* a-SiO_x with x = 1.75 (simulation cell: Si40O70), reaction Si-O + NH3 → Si-NH2 + H-O of one molecule with one Si-O bond, 3 typical bonds, averaged: PBE0-D3(BJ) on r2SCAN+rVV10 geometries (remark: barely checked against measurements; the glass is a bond-switching model; probably about 0.2 eV too low, to judge by coupled cluster on molecules; at some sites the attacked bond doesn't fully break) relative TS energy ΔE_TS (w.r.t. the gas-phase reactant and guest-free glass) 1.89 eV
* perovskite SrTiO3 with 2 Al substituting for Ti and 1 O vacancy per 8 formula units, lowest arrangement found, stress-free, space group Amm2: r2SCAN+rVV10 (remark: not checked against measurements; its symmetry isn't settled) maximum O displacement from the ideal position 0.14 Å
* non-crystalline In-Ga oxide of metal composition In:Ga = 3:1, Ga atom (bonded to 5 O; 2.77 Å from the defect) at interstitial H (charge -1; as H on metal; nearest metals In at 1.8 Å, In at 1.9 Å, Ga at 2.8 Å, Ga at 3.0 Å and Ga at 3.7 Å): DFT (r2SCAN) (remark: such values missed their lab check; a learned potential made the glass; usually not the lowest form at this charge) ⁷¹Ga quadrupole coupling C_Q (eQV_zz/h) 16.7 MHz, asymmetry parameter η of the electric field gradient tensor 0.53
* non-crystalline In-Ga oxide of metal composition In:Ga = 1:1, In atom (bonded to 6 O; to 5 O without the defect; 3.90 Å from the defect) at an O vacancy holding one H (charge -1; as H on metal; the missing O was bonded to 1 In and 2 Ga; nearest metals In at 1.5 Å, Ga at 1.7 Å, Ga at 2.7 Å, Ga at 3.5 Å and In at 3.7 Å): DFT (r2SCAN) (remark: such values missed their lab check, which had only other elements; a learned potential made the glass; metals trap two of the electrons, and in HSE06 such forms are almost never as stable as charge +1) QCC C_Q for In-115 242 MHz, asymmetry parameter η of the electric field gradient tensor 0.26
* Pca2_1 HfO2 (011) slab in vacuum (4 cation layers), polar direction [001], 1×2 periodicity, 1 O²⁻ relocated per 74 Å² cell (negative face → positive face, by as-cleaved polarity): HSE06 on r2SCAN+rVV10 geometries (remark: not checked against measurements; the film left that phase as it relaxed, and what it became depends on the search; the k-mesh can miss a band edge) ionization potential of the positively poled surface 7.31 eV, IP (P⁻ surface) 6.46 eV, depth of the conduction band minimum below the vacuum level of the positive polar face 2.46 eV, electron affinity of the negative polar surface 1.60 eV, calculated electronic band gap (counting any surface states) 4.8 eV
* first transition state in the aqueous cleavage of the Zn-O bond of Zn(OH)(H2O)2-OZn(OH)(H2O)2 (a cluster model of an oxide of In, Ga, Zn or Sn, such as IGZO or ITO) by NH2OH (by its O), 3 further explicit waters, etchant at 1 mol/L, a path on which the metal first binds the new group; at this point: Zn-O forms: B3LYP-D4/C-PCM distance between the central Zn and the leaving O 1.978 Å, imaginary frequency magnitude 90 cm⁻¹, zinc–oxygen separation along the forming bond 2.900 Å, angle between the incoming and leaving groups at the reaction center 75 °
* Hf0.5Zr0.5O2 in the tetragonal P42/nmc phase with 12.5% lutetium and 12.5% tantalum substitution on the cation sublattice, fully relaxed Hf12Zr12Lu4Ta4O64 supercell, one special quasi-random structure: r2SCAN+rVV10 cell volume per cation 33.49 Å^3
* reaction Rh(acac)(CO)2* + O* → Rh(CH3C(O)CHC(CH2)O)(CO)2* + OH* on Rh(111), acac: acetylacetonate: optB88-vdW//rev-vdW-DF2 (remark: the same calculation in rev-vdW-DF2 missed its lab check; the barrier may be too low, as DFT didn't follow the whole path) transition-state energy relative to the separately adsorbed reactants 0.93 eV
* dimerized Ge(100)-(2×1) slab with one Ge–OH and one Ge–H bond per dimer (all Ge–OH on the same side of the row), band of the bend of OH bonded to Ge (4 modes per cell) at the reacting site before the step O-H* + SiMe3(NMe2) → O-SiMe3* + HNMe2, lateral cell size 1.3 nm²: r2SCAN+rVV10 harmonic wave number of the lowest-energy mode in the band 927 cm⁻¹, harmonic wave number of the uppermost mode in the band 949 cm⁻¹
* gas-phase dissociative ionization e⁻ + HfMeCl3 → HfCl3 + CH3⁺ + 2 e⁻: CCSD(T)//ωB97X-D3(BJ) (remark: not checked against measurements) reaction threshold energy from thermochemistry at 0 K 13.14 eV
* GeSi3 in P-4m2, Sr on Si's site, an ordered alloy, on the 2g site with 2 Si + 2 Ge neighbours at a mean 2.38 Å, with the pure elements as reservoirs: r2SCAN with HSE06 band edges (remark: not converged with the cell's size; not checked against measurements) energy of defect formation with the Fermi level at the gap centre 2.92 eV, ground-state defect charge for E_F − E_V = E_g/2 0.00 e
* gallium–strontium neutral-atom pair in isolation, spin treatment: unrestricted, state: lowest found: scalar-relativistic r2SCAN ⟨S²⟩ value at R = 2 Å 3.76, ⟨S²⟩ value at R = 2.2 Å 3.75, ⟨S²⟩ value at R = 2.4 Å 3.75, ⟨S²⟩ value at R = 2.6 Å 3.75
* gas-phase dissociation InH3(py) → InH2(py) + H, py: pyridine: B2GP-PLYP-D3(BJ)//ωB97X-D3(BJ) (remark: not checked against measurements) bond dissociation energy (BDE) at 0 K 3.07 eV
* polar orthorhombic HfO2 (space group 29) with cation-site Y at 6.25% and compensating O vacancies on 1.56% of the O sublattice, (111) layer strained biaxially by +3%, random alloy modelled by a single Hf30Y2O63 SQS, no domain walls, long axis as 1 and polarization direction as 3, fluorite taken as the nonpolar reference: DFT (LDA) (remark: not checked against measurements) stiffness matrix element C44 77 GPa, stiffness matrix element C55 46 GPa, stiffness matrix element C66 89 GPa
* P42/nmc ZrO2 containing 12.5 cation% La, 6.25 cation% Ti and compensating vacancies on 3.12% of O sites, fully relaxed Zr26La4Ti2O62 supercell, one special quasi-random structure: DFT (PBEsol) (remark: the same calculation in r2SCAN+rVV10 missed its lab check; the tetragonal cell is distorted, and is tetragonal only on average) mean static relative permittivity at constant strain 36.7, lowest principal clamped static permittivity ε^S 31.2, second-largest principal static permittivity at constant strain 34.9, highest principal static relative permittivity at constant strain 44.2
* wurtzite AlN in P63mc, Ge on Al's site, charge +1, no free-carrier scattering, 1e20 defects/cm³, averaged over directions: HSE06 (partly with r2SCAN force constants) + T-matrix and Boltzmann transport (remark: the same calculation in r2SCAN missed its lab check on dopants that give free carriers) phonon thermal conductivity at 300 K with the defect's mass mismatch but unchanged force constants 186 W m-1 K-1
* S_Ni substitutional defect at the (101) twin boundary in MnP-type NiSi, solute coverage of one atom per 1.01 nm²: DFT (r2SCAN) (remark: not checked against measurements; the fracture surfaces are metastable) Rice-Wang embrittlement energy per solute atom, signed negative for embrittlers and positive for cohesion enhancers, solute at its lowest-energy site on either fracture surface -2.56 eV, change in work of separation per area, solute in the most favourable surface site on either side of the fracture -0.41 J/m², energy to transfer the solute from a substitutional site in bulk NiSi to its most stable site on either fracture surface -4.40 eV
* hydroxylated α-Al2O3(0001) (15.3 bridging OH/nm²), band of the O-H stretch of hydrogen-bonded OH bonded to two Al and Hf (2 modes per cell) at the reacting site after the step O-H* + Hf(MeCp)2Me(OMe) → O-Hf(MeCp)2(OMe)* + CH4, lateral cell size 1.4 nm²: r2SCAN+rVV10 (remark: not checked against measurements; the product may have lower forms) per-cell infrared absorption intensity for light polarized normal to the surface 0.4 km/mol
* carbon–krypton neutral-atom pair in isolation, Φ = V/V_C, with V_C the bare-nucleus Coulomb repulsion, lowest electronic state found: scalar-relativistic r2SCAN (remark: not checked against measurements) φ(r = 0.9 Å) 0.0208, φ(r = 1 Å) 0.0143, φ(r = 1.1 Å) 0.00978, φ(r = 1.2 Å) 0.00663, φ(r = 1.3 Å) 0.00448, φ(r = 1.4 Å) 0.00302
* H-covered Ge(001)-2×1, reaction SiCl2(g) + H* → SiHCl2* (insertion in a surface bond) at a surface Sn atom next to Ge, 2.56 nm² slab cell: r2SCAN+rVV10 transition-state interatomic distance of the Si–Sn bond made in the reaction 2.63 Å, transition-state interatomic distance of the Si–H bond made in the reaction 1.66 Å, R(Sn-H) in the transition-state geometry, bond broken 2.12 Å, lower bound on ν‡ (imaginary mode, absolute value) 303 cm⁻¹
* β-Si3N4(0001) with 6.0 OH and 6.0 NH per nm², carrying the product of O-H* + MoOF4 → O-MoOF3* + HF, reaction MoOF3* + H2 → MoHF3(OH)*, lateral cell area: 1.50 nm²: optB88-vdW//r2SCAN+rVV10 (remark: not checked against measurements; the precursor's own reaction is doubtful; the slab has a lower form) activation energy E_a referenced to the adsorbed state 2.23 eV, E_TS relative to the separated reactants 2.11 eV, ΔE, separated reactants → adsorbed products, annealed surface 1.12 eV
* H atom adsorbed on Ru(0001) at a Si precoverage of 15.7 nm⁻², simulation cell of 1.59 nm² in the surface plane: RPBE//rev-vdW-DF2 (remark: the same calculation in rev-vdW-DF2 missed its lab check on clean surfaces; the search may have missed a lower arrangement of the layer) formation energy referenced to gas-phase H2 -0.30 eV
* antiparallel-stacked SnSe2 bilayer (interlayer sliding, AbC AcB → AbC BaC), at 4 GPa vertical pressure, sites listed from the bottom up, capitals for anions: DFT (LDA) (remark: the same calculation in r2SCAN+rVV10 missed its lab check) domain wall width w_shear (FK model) 1.76 nm
* the aqueous cleavage of the Si-O bond of Si(OSiH3)2(OH)-OSiH3 (a cluster model of SiO2) by H2O2 (keeping its O-O bond), 3 further explicit waters, etchant at 1 mol/L, associative path: PBE0-D3(BJ)/SMD//B3LYP-D4 (remark: this method missed its lab check; in ωB97M-V/SMD it lies below a neighboring minimum, so is no barrier from that side) G(TS1) − G(separated reactants) for Si–O bond formation with H transfer at 25 °C 73.4 kJ/mol